Compound	Case	Functional	Remark	Result
gaseous MoF2(NH2)⁻	triplet, anion of: amidodifluoromolybdenum	ωB97M-V//ωB97X-D3(BJ)	a ground state's spin is unsure	electronic energy of the quintet relative to the triplet 0.12 eV
gaseous WF2Cl⁻	triplet, anion of: chlorodifluorotungsten	B2GP-PLYP-D3(BJ)//ωB97X-D3(BJ)	-	electronic energy of the quintet relative to the triplet 0.23 eV
gaseous Ru(EtCp)⁻	triplet, anion of: (ethylcyclopentadienyl)ruthenium	B2GP-PLYP-D3(BJ)//ωB97X-D3(BJ)	a ground state's spin is unsure	electronic energy of the quintet relative to the triplet 0.19 eV
gaseous Fe(allyl)⁺	triplet, cation of: (allyl)iron	B2GP-PLYP-D3(BJ)//ωB97X-D3(BJ)	a ground state's spin is unsure	electronic energy of the quintet relative to the triplet 0.15 eV
gaseous OsBr3⁺	triplet, cation of: osmium tribromide	ωB97M-V//ωB97X-D3(BJ)	-	electronic energy of the quintet relative to the triplet 0.39 eV
gaseous RhO⁺	triplet, cation of: rhodium monoxide	PBE0-D3(BJ)//ωB97X-D3(BJ)	-	electronic energy of the quintet relative to the triplet 0.36 eV
gaseous Co(OMe)	name: methoxocobalt	PBE0-D3(BJ)//ωB97X-D3(BJ)	a ground state's spin is unsure	electronic energy of the quintet relative to the triplet 0.07 eV
gaseous RuI(CO)⁺	triplet, cation of: carbonyliodoruthenium	ωB97M-V//ωB97X-D3(BJ)	-	electronic energy of the quintet relative to the triplet 0.37 eV
gaseous Mo(iPrCp)⁺	triplet, rearranged, cation of: (isopropylcyclopentadienyl)molybdenum	ωB97M-V//ωB97X-D3(BJ)	-	electronic energy of the quintet relative to the triplet 0.23 eV
gaseous PdO(OH)⁺	triplet, cation of: hydroxooxopalladium	ωB97M-V//ωB97X-D3(BJ)	spin-contaminated	electronic energy of the quintet relative to the triplet 0.17 eV
gaseous WCp⁻	triplet, anion of: (cyclopentadienyl)tungsten	PBE0-D3(BJ)//ωB97X-D3(BJ)	a ground state's spin is unsure	electronic energy of the quintet relative to the triplet 0.20 eV; electronic energy of the septet relative to the triplet 0.04 eV
gaseous OsS2	name: osmium disulfide	ωB97M-V//ωB97X-D3(BJ)	-	electronic energy of the quintet relative to the triplet 0.56 eV
gaseous RuCl2(NH2)⁺	triplet, cation of: amidodichlororuthenium	B2GP-PLYP-D3(BJ)//ωB97X-D3(BJ)	spin-contaminated	electronic energy of the quintet relative to the triplet 0.35 eV
gaseous WCpH2⁻	triplet, anion of: (cyclopentadienyl)dihydridotungsten	ωB97M-V//ωB97X-D3(BJ)	-	electronic energy of the quintet relative to the triplet 0.17 eV
gaseous RhF(NH2)⁺	triplet, cation of: amidofluororhodium	ωB97M-V//ωB97X-D3(BJ)	a ground state's spin is unsure	electronic energy of the quintet relative to the triplet 0.28 eV
gaseous PtF5⁺	triplet, cation of: platinum pentafluoride	ωB97M-V//ωB97X-D3(BJ)	-	electronic energy of the quintet relative to the triplet 0.49 eV
gaseous FeS2	name: iron disulfide	r²SCAN-D4//ωB97X-D3(BJ)	the quintet is spin-contaminated, so the true gap may differ much; a ground state's spin is unsure	electronic energy of the quintet relative to the triplet -0.22 eV
gaseous Ru(NH2)⁻	triplet, anion of: amidoruthenium	B2GP-PLYP-D3(BJ)//ωB97X-D3(BJ)	a ground state's spin is unsure	electronic energy of the quintet relative to the triplet -0.04 eV
gaseous RuBr3⁺	triplet, cation of: ruthenium tribromide	B2GP-PLYP-D3(BJ)//ωB97X-D3(BJ)	a ground state's spin is unsure	electronic energy of the quintet relative to the triplet 0.09 eV
gaseous MoO(OEt)⁻	triplet, anion of: ethoxooxomolybdenum	B2GP-PLYP-D3(BJ)//ωB97X-D3(BJ)	-	electronic energy of the quintet relative to the triplet 0.53 eV